{"compound": "Ag2BeGeSe4", "space_group": "I-4", "method": "DFT (r2SCAN)", "density [g/cm³]": 5.53, "energy above competing phases [meV/atom]": 7, "cohesive energy [eV/atom]": 3.35}